crystal  space group  system  method  remark  ²⁵Mg nuclear quadrupole coupling constant [MHz]  net spin within the atom's Voronoi cell [electrons]
MgO  Fm-3m  B on Mg's site next to Li on Mg's site, charge +1, spin 1/2, about Cs symmetry, nucleus: Mg with 6 O at 2.00 to 2.20 Å, 2.2 Å from the atom with the most spin  PBEsol on HSE06 geometries  HSE06, which gave the structure, may spread the hole too far  1.30  0.005